First-principles data

| Formula | Symmetry | Case | Functional | Remark | Result |
|---|---|---|---|---|---|
| AlN | P63mc | Fe substituting for Al at an undissociated basal screw dislocation, Burgers vector 1/3⟨11-20⟩, line along ⟨11-20⟩, core structure: shuffle set, in the middle of a six-membered ring, one defect per 12.4 Å of line | HSE06 on r2SCAN geometries | not checked against measurements | (0/-1) transition level above the bulk valence band maximum for the defect in bulk material 3.36 eV |
| gas-phase silylation MoO2(acac)2 + SiHCl3 → MoO2(SiCl3)(acac) + Hacac | - | Hacac: acetylacetone (enol), acac: acetylacetonate | transition-state theory with Eckart tunneling on PBE0-D3(BJ)//ωB97X-D3(BJ) | not checked against measurements; a far lower saddle may exist; another path may be far faster | decadic logarithm of the reaction rate constant in cm³ per molecule per second at 100 °C in the high-pressure limit -39.8; decadic logarithm of the reaction rate constant in cm³ per molecule per second at 200 °C in the high-pressure limit -34.8; decadic logarithm of the reaction rate constant in cm³ per molecule per second at 300 °C in the high-pressure limit -31.5; decadic logarithm of the reaction rate constant in cm³ per molecule per second at 400 °C in the high-pressure limit -29.2 |
| amorphous In2O3 | - | In atom (bonded to 6 O; 3.69 Å from the defect) at an O vacancy holding one H (charge +1; as H on metal; the missing O was bonded to 3 In; nearest metals In at 2.1 Å, In at 2.2 Å, In at 2.3 Å, In at 3.1 Å and In at 3.2 Å) | r2SCAN | not checked against measurements; a learned potential made the glass; without the cell's charged background, about 0.2 eV higher per unit of positive charge; with the core hole its sign may differ | In 1s BE shift (initial state only) vs. mean In BE of the defect-free film -0.51 eV; initial-state contribution to the In 1s binding energy shift, referenced to the same atom with no defect present -0.02 eV |
| amorphous indium zinc oxide with an atomic In:Zn ratio of 1:3 | - | Zn atom (bonded to 3 O and 1 H; to 4 O without the defect; 1.84 Å from the defect) at an O vacancy holding one H (charge +1; as H on metal; the missing O was bonded to 2 In and 2 Zn; nearest metals Zn at 1.9 Å, Zn at 2.2 Å, In at 2.4 Å, In at 2.4 Å and Zn at 3.1 Å) | r2SCAN | not checked against measurements; a learned potential made the glass; without the cell's charged background, about 0.2 eV higher per unit of positive charge; with the core hole its sign may differ | Zn 1s BE shift (initial state only) vs. mean Zn BE of the defect-free film 0.85 eV; initial-state contribution to the Zn 1s binding energy shift, referenced to the same atom with no defect present 0.59 eV |
| the gas-phase silylation Ta((CH3)3CN)(N(CH3)2)3 + SiH2Cl2 → Ta((CH3)3CN)(N(CH3)2)2(SiHCl2) + HN(CH3)2 | - | - | PBE0-D3(BJ)//ωB97X-D3(BJ) | not checked against measurements | ΔH‡(298 K) relative to separated reactants on the singlet surface 69.8 kJ mol⁻¹ |
| gas-phase metathesis of IrCl3 with SiH3N(CH3)2 to form Ir(N(CH3)2)Cl2 and SiH3Cl | - | - | PW6B95-D3(BJ)//ωB97X-D3(BJ) | not checked against measurements; strong spin-orbit coupling is left out | ΔH‡(298 K) relative to separated reactants on the singlet surface -55.9 kJ mol⁻¹ |
| a-InGaZnO (In:Ga:Zn = 1:3:6) | - | Zn atom (bonded to 4 O; 3.70 Å from the defect) at interstitial H (charge +1; as a hydroxyl; nearest metals Zn at 2.5 Å, Zn at 2.5 Å, Zn at 2.6 Å, Ga at 3.1 Å and In at 3.6 Å) | r2SCAN | such values missed their lab check; a learned potential made the glass; includes a lasting rearrangement of the glass | C_Q(⁶⁷Zn) 28.8 MHz; η (EFG) 0.26 |
| gas-phase oxidative addition WCp2 + H2S → WHCp2(SH) | - | - | ωB97M-V//ωB97X-D3(BJ) | this method missed its lab check on transition metals' reaction enthalpies; strong spin-orbit coupling is left out | ΔH_rxn at 298 K -187.1 kJ mol⁻¹; reaction Gibbs free energy (T = 100 °C, p = 1 bar) -123.3 kJ mol⁻¹; reaction Gibbs free energy (T = 200 °C, p = 1 bar) -106.5 kJ mol⁻¹; reaction Gibbs free energy (T = 300 °C, p = 1 bar) -89.9 kJ mol⁻¹; reaction Gibbs free energy (T = 400 °C, p = 1 bar) -73.4 kJ mol⁻¹ |
| molecule of O2 occupying an interstice in an amorphous oxide of Ga and Zn in the atomic ratio 2:1 | - | mean over sites beside voids | HSE06 (relaxed in HSE06) | a learned potential made the glass; not checked against measurements, and a related check on crystals missed | transition level ε(0/2-) measured down from the CBM 0.95 eV; transition level ε(0/-) measured down from the CBM 1.01 eV; transition level ε(-/2-) measured down from the CBM 0.88 eV |
| monoclinic ZrO2 | P21/c | Pt on Zr's site, charge -1, spin 1/2, about C1 symmetry | HSE06 | this charge is never the stable one | total oxygen spin population 0.30 electrons; total platinum spin population 0.66 electrons; total zirconium spin population 0.04 electrons |
| ZnGaInO4 | P2/m | vanadium substituting for Ga, Ga and Zn ordered in rows, charge 0, spin 1, about Cs symmetry, nucleus: V with 5 O at 1.89 to 2.14 Å, part of the defect and with the most spin | PBEsol on HSE06 geometries | transition-metal guests' couplings missed their lab check; the orbital term is left out, and may be large | isotropic ⁵¹V hyperfine coupling constant -92.1 MHz; ⁵¹V anisotropic hyperfine coupling constant b (A∥ = A_iso + 2b) 32.1 MHz |
| gas-phase dissociative electron attachment e⁻ + Ni(MeCp)(OH) → Ni(OH)⁻ + MeCp | - | - | CCSD(T)//ωB97X-D3(BJ) | not checked against measurements; a ground state's spin is unsure | thermodynamic energy threshold E_thr at 0 K 2.81 eV |